HSE06 on r²SCAN+rVV10 geometries run on 180° domain wall on (010) in polar orthorhombic (Pca21) ZrO2, wall of local Pbca symmetry, tetragonal pattern inverted, polar layers in registry, transverse strain 0% (a) and -1.5% (b) (remark: not checked against measurements) finished: DW energy = -21.8 mJ/m²